Within r²SCAN+rVV10, Sn3GeTe4 in Pm is found to have a volume of 31.2 Å³/atom.
Sr2Sc2O5 in C2/m was studied in DFT-HSE06, where its calculated band gap equals 5.26 eV.
Within DFT-r2SCAN, Sr2MgAlN3 in P2_12_12_1 is found to have a formation energy of -1.07 eV/atom.
AgHg2InTe4 in Pmn21 was studied in r²SCAN+rVV10, where its density equals 6.90 g/cm³, its energy above competing phases equals 8 meV/atom and its cohesive energy equals 2.40 eV/atom.
BiCoGeO5 in Pbam was studied in r²SCAN+U+rVV10, where its density equals 7.69 g/cm³ and its energy above competing phases equals 55 meV/atom.
MgNi3P2 in Pmmn was studied in DFT-r2SCAN, where its magnetic moment equals 0.00 μB/atom.
Na4CdO3 in Imm2 was studied in r²SCAN+rVV10, where its bulk modulus equals 60 GPa.
ReFeNi2 in Pmma was studied in DFT-r2SCAN, where its volume equals 11.8 Å³/atom.